Simulation summary

ωB97M-V/SMD//B3LYP-D4 with no outer waters run on [Zr(C7H3NO4)(OH)2(H2O)2] in water, pentagonal bipyramidal, singlet, ligand bound by 2 carboxyl O and 1 ring N; ligand, in any protonation state: dipicolinate finished: lowest Wiberg bond order from Zr to the ligand's carboxyl O = 0.43, highest Wiberg bond order from Zr to the ligand's carboxyl O = 0.46, Wiberg bond order from Zr to the ligand's ring N = 0.36, lowest Wiberg bond order from Zr to hydroxide = 0.80, highest Wiberg bond order from Zr to hydroxide = 0.93, lowest Wiberg bond order from Zr to water = 0.28